formula  symmetry  case  functional  remark  result
aluminum monoxide (AlO)  I4/mmm, #139  -  HSE06 hybrid DFT  -  atomic volume 12.7 A^3/atom
germanium carbide (GeC)  P42/mnm, #136  -  HSE06 hybrid DFT  -  calculated minimum vertical band gap 3.226 eV
Sc2InAlN4  P4mm  +0.75% biaxial strain in the (001) plane  DFT-LDA  -  calculated bandgap energy 0.22 eV
alpha-ThSi2-type lanthanum digermanide  -  -  TPSS  -  atomic volume 24.1 A^3/atom
Ba2SrO3  P-3m1, #164  -  PET-OMAD-S (machine-learned potential)  -  Hill shear modulus 41.14 GPa; isotropic Young's modulus in the Voigt–Reuss–Hill (VRH) scheme 104.5 GPa; elastic tensor component C11 126.9 GPa; elastic tensor component C12 48.05 GPa; elastic tensor component C13 50.50 GPa; elastic tensor component C33 127.7 GPa
Al2BiSbTe4  P2/m, #10  -  DFT-LDA  -  atomic volume 27.1 A^3/atom
Ba2GaSi  Amm2, #38  -  DFT (PBEsol)  -  DOS near E_F (about ±0.2 eV) 0.799 states/eV per atom; mean Fermi velocity ⟨v_F⟩ 2.509 10⁵ m/s; Hill shear modulus 16.23 GPa; isotropic Young's modulus in the Voigt–Reuss–Hill (VRH) scheme 40.70 GPa; ħω_p (directional average) 2.457 eV; direction-averaged ρλ 24.01 10⁻¹⁶ Ω m²
Fr2ZnF5  P4/mmm  +2% uniaxial strain along [110]  r2SCAN meta-GGA  without LO-TO splitting  maximum zone-center phonon frequency (no LO-TO splitting) 472 cm⁻¹